{"formula": "In2SbBi", "sg": "P4mm, tetragonal", "xc": "r2SCAN+rVV10", "density of states within about 0.2 eV of the Fermi energy [states/eV per atom]": 0.197, "mean magnitude of the group velocity on the Fermi surface [10⁵ m/s]": 6.122}
{"formula": "Al2TeSe", "sg": "R3m, rhombohedral", "xc": "LDA", "remark": "doubtful", "electron effective mass [mₑ]": 0.37}
{"formula": "stibiocolumbite (SbNbO4)", "xc": "LDA", "calculated Eg (direct) [eV]": 2.775, "measured": "band gap = 3.12 eV (powder)"}
{"formula": "In4P3As", "sg": "Cm, monoclinic", "case": "+1% (001) biaxial strain", "xc": "r²SCAN", "electron effective mass [mₑ]": 0.06}